1. LaPtCd2 in Cmcm: DFT (PBEsol) electrical resistivity at 300 K 28.3 μΩ·cm
2. BaB5C in P4mm: DFT (r2SCAN) electrical resistivity at 300 K 6.9 μΩ·cm
3. Hf2TcIr in Fm-3m: DFT (r2SCAN) electrical resistivity at 300 K 7.1 μΩ·cm
4. SrZnGe in P63/mmc: DFT (PBEsol) electrical resistivity at 300 K 94.7 μΩ·cm
5. MgPdGa in Pnma: DFT (r2SCAN) electrical resistivity at 300 K 13.7 μΩ·cm
6. BaRh2GeAs in I4mm: DFT (r2SCAN) electrical resistivity at 300 K 38.8 μΩ·cm
7. Hf2SiAs3 in P-4m2: DFT (PBEsol) electrical resistivity at 300 K 30.4 μΩ·cm
8. WC-type RuB: DFT (PBEsol) electrical resistivity at 300 K 6.3 μΩ·cm
9. ScBi in P63/mmc: DFT (PBEsol) electrical resistivity at 300 K 20.7 μΩ·cm
10. Mg5In in P-3m1: DFT (PBEsol) electrical resistivity at 300 K 5.4 μΩ·cm
11. ZrNbGe2Sb2 in P4mm: DFT (r2SCAN) electrical resistivity at 300 K 29.6 μΩ·cm
12. RbCu4PoS2 in P4/mmm: DFT (r2SCAN) electrical resistivity at 300 K 55.9 μΩ·cm
13. ZrNbAlC in P-6m2: DFT (PBEsol) electrical resistivity at 300 K 37.3 μΩ·cm
14. BaTlSn4 in P6/mmm: DFT (r2SCAN) electrical resistivity at 300 K 33.3 μΩ·cm
15. YbRh2Ge2 in I4/mmm: DFT (PBEsol) electrical resistivity at 300 K 12.9 μΩ·cm
16. CaNiH3 in Pm-3m: DFT (r2SCAN) electrical resistivity at 300 K 2.6 μΩ·cm